Calculated properties

Si₃N₄-covered Si(001), N atom (bonded to 3 Si at 1.74 to 1.78 Å; 4.3 Å from the defect's centre; 4.5 Å into the amorphous Si3N4 from the interface) at an N vacancy (charge +1; 1.6 Å into the amorphous Si3N4 from the interface) in a stack | r²SCAN ΔSCF on HSE06 geometries (remark: atoms' shifts narrowly missed their lab check; one small model of the interface) | core-level N 1s binding-energy shift (relative to the mean line inside the amorphous Si3N4 without the defect): 0.34 eV
Si₃N₄/GaN (polar faces), N atom (bonded to 2 Si at 1.63 to 1.65 Å with an angle of 118°; 2.8 Å from the defect's centre; 3.5 Å into the amorphous Si3N4 from the interface at the Ga face (0001) of GaN) at an N vacancy (charge 0; spin moment 1 μB; 5.1 Å into the amorphous Si3N4 from the interface at the Ga face (0001) of GaN) in a stack | HSE06 ΔSCF (remark: atoms' shifts narrowly missed their lab check; one small model of the interface; the mean of any spin-split line; includes a wider rearrangement of the stack; atoms move off their sites; a lower structure may be missing; includes this model's interface dipole) | core-level N 1s binding-energy shift (relative to the mean line inside the GaN without the defect): -1.89 eV